r2SCAN predicts that an In atom (bonded to 6 O; to 5 O without the defect; 2.71 Å from the defect) at interstitial H (charge -1; as a hydroxyl; nearest metals Zn at 2.6 Å, In at 2.6 Å, In at 2.7 Å, Ga at 3.0 Å and In at 3.4 Å) in a-InGaZnO$_4$ model prepared by cooling at 270 K/ps (remark: not checked against measurements; a learned potential made the glass; metals trap two of the electrons, and in HSE06 such forms are almost never as stable as charge +1; without the cell's charged background, about 0.2 eV higher per unit of positive charge; with the core hole its sign may differ) has a ΔE$_B$(In 1s, initial state) with respect to the pristine-film In average of 0.12 eV and an In 1s binding energy shift without final-state effects, relative to the same atom in the absence of the defect of -0.17 eV.